r2SCAN+rVV10 predicts that a gold-for-palladium substitution in cubic PdCuAl2 (No. 225) (on 1 of 8 sublattice sites) has a near-Fermi-level density of states (DOS, window half-width ≈ 0.4 eV) of 0.193 states/eV per atom.

SevenNet-l3i5 (machine-learned potential) predicts that a neutral vacant palladium site (site 3 of 3) in monoclinic Pd3NiGe4 (No. 6) (relative to the pure elements, supercell of 32 atoms) has a ΔEf of 1.49 eV.

MS-B86bl gives a (10-10)-oriented hexagonal MgAl2B6 surface (No. 191) (4.5 Å thick film) (remark: doubtful: it includes the strain energy of another functional's geometry) a surface energy σ of 2.74 J/m².

r²SCAN gives a tungsten-for-tantalum substitution in 1:2 ordered perovskite barium calcium tantalate (on 1 of 6 sublattice sites) an energy of substitution of 3.58 eV.